Computed values

Crystal; Symmetry; Functional; Result; measured
K2PbZnF6; Fm-3m; optB88-vdW; formation energy -2.7 eV/atom; -
Mg2PtSi; P63/mmc; DFT (r2SCAN); "density 6.697 g/cm³; mean distance to the nearest neighbour 2.641 Å; lattice constant a 4.275 Å; lattice constant c 8.517 Å; mean distance from the Si site to its 3 nearest neighbours 2.468 Å"; a = 4.254, c = 8.542 Å (ordered Na3As type)